DFT results

* Y2Si (P4/nmm): DFT (r2SCAN) density 4.48 g/cm³, energy above competing phases 101 meV/atom, cohesive energy 4.90 eV/atom, states at Fermi level 0.59 per eV per atom
* ordered NiSe₀.₅S₀.₅ (#187): r2SCAN+rVV10 density 6.37 g/cm³, energy above competing phases 8 meV/atom, cohesive energy 4.32 eV/atom
* Ga₆S₁₁ (#1), NSP calculation: r2SCAN+rVV10 density 3.40 g/cm³, cohesive energy 3.75 eV/atom
* SrMoC (#59): DFT (r2SCAN) density 4.83 g/cm³, energy above competing phases 52 meV/atom, cohesive energy 5.08 eV/atom, states at Fermi level 0.45 per eV per atom
* MoCu₃ (#225): DFT (r2SCAN) density 9.46 g/cm³, energy above competing phases 364 meV/atom, cohesive energy 3.96 eV/atom, states at Fermi level 0.72 per eV per atom
* BiCrGeO₅ (#14): r2SCAN+U+rVV10 density 7.38 g/cm³, energy above competing phases 6 meV/atom
* FeO (#62): r2SCAN+U density 5.05 g/cm³; vs experiment: FeO (cubic, Fm-3m): density 5700 kg/m³ (298 K)
* CuPd₂F₆ (#14): r2SCAN+rVV10 density 5.59 g/cm³, energy above competing phases 18 meV/atom, cohesive energy 3.59 eV/atom
* BaLaV2O6 (P2): r2SCAN+U density 6.48 g/cm³, energy above competing phases 21 meV/atom
* LuMgTiH₇ (#12): r2SCAN+rVV10 density 4.87 g/cm³, energy above competing phases 63 meV/atom, cohesive energy 3.24 eV/atom, states at Fermi level 0.11 per eV per atom
* Sr₃NiO₅ (#12): r2SCAN+U density 5.37 g/cm³, energy above competing phases 26 meV/atom, states at Fermi level 0.28 per eV per atom
* Sc2InN2 (I4/mmm): DFT (r2SCAN) density 5.30 g/cm³, energy above competing phases 255 meV/atom, cohesive energy 5.50 eV/atom, states at Fermi level 0.14 per eV per atom
* Ca₂Al₅F₁₉ (#2), NSP calculation: DFT (r2SCAN) density 3.24 g/cm³, cohesive energy 5.43 eV/atom
* CsCrAs (#129): DFT (r2SCAN) density 4.89 g/cm³, energy above competing phases 28 meV/atom, cohesive energy 2.76 eV/atom, states at Fermi level 0.36 per eV per atom
* Ti4GeSi7 (I212121): DFT (r2SCAN) density 4.49 g/cm³, energy above competing phases 45 meV/atom, cohesive energy 5.11 eV/atom, states at Fermi level 0.36 per eV per atom
* PbMgCd₄O₂(OH)₆F₄ (#6): r2SCAN+rVV10 density 5.77 g/cm³, energy above competing phases 13 meV/atom, cohesive energy 3.78 eV/atom
* Ni₄Pd (#8): r2SCAN+rVV10 density 9.97 g/cm³, energy above competing phases 36 meV/atom, cohesive energy 4.79 eV/atom, states at Fermi level 1.16 per eV per atom
* BaSrZrO₄ (#113): DFT (r2SCAN) density 5.56 g/cm³, energy above competing phases 31 meV/atom, cohesive energy 6.37 eV/atom
* V3Mn (R-3m): DFT (r2SCAN) density 6.66 g/cm³, energy above competing phases 38 meV/atom, cohesive energy 4.38 eV/atom, states at Fermi level 0.77 per eV per atom
* Re₄Tc₄OsGe (#38): DFT (r2SCAN) density 16.19 g/cm³, cohesive energy 6.74 eV/atom, states at Fermi level 0.631 per eV per atom
* CdOI₂ (#139): r2SCAN+rVV10 density 6.18 g/cm³, energy above competing phases 256 meV/atom, cohesive energy 2.20 eV/atom, states at Fermi level 0.34 per eV per atom
* Ti2AlN (P63/mmc): DFT (r2SCAN) density 4.34 g/cm³, cohesive energy 5.73 eV/atom, states at Fermi level 0.459 per eV per atom; vs experiment: density 4.3 g/cm³ (hexagonal H phase, calculated from lattice parameters)
* A15 V₃Al: r2SCAN+rVV10 density 5.44 g/cm³, cohesive energy 4.80 eV/atom, states at Fermi level 1.178 per eV per atom
* D03 Fe₃Al: DFT (r2SCAN) density 6.67 g/cm³, energy above competing phases 46 meV/atom, cohesive energy 4.54 eV/atom, states at Fermi level 1.13 per eV per atom; vs experiment: density 6.7 g/cm³
* Ni₂Rh₂O₅ (#12): r2SCAN+U density 7.06 g/cm³, energy above competing phases 106 meV/atom
* CuF (#62): r2SCAN+U density 5.90 g/cm³
* GeC (#71): r2SCAN+rVV10 density 4.37 g/cm³, energy above competing phases 296 meV/atom, cohesive energy 5.59 eV/atom, states at Fermi level 0.26 per eV per atom
* Ba₂ZrO₃ (#71): DFT (r2SCAN) density 5.97 g/cm³, energy above competing phases 121 meV/atom, cohesive energy 5.92 eV/atom, states at Fermi level 0.12 per eV per atom
* V₆ZnSn (#51), NSP calculation: DFT (r2SCAN) density 7.13 g/cm³, cohesive energy 4.14 eV/atom, states at Fermi level 0.845 per eV per atom
* Rb₆Cu₂Pd₇S₁₂ (#10): r2SCAN+rVV10 density 4.56 g/cm³, energy above competing phases 24 meV/atom, cohesive energy 3.81 eV/atom
* Bi₂Ni₂O₅ (#3): r2SCAN+U+rVV10 density 7.98 g/cm³, energy above competing phases 57 meV/atom
* Fe₂GeAs₃ (#4): DFT (r2SCAN) density 7.29 g/cm³, energy above competing phases 74 meV/atom, cohesive energy 3.67 eV/atom, states at Fermi level 0.13 per eV per atom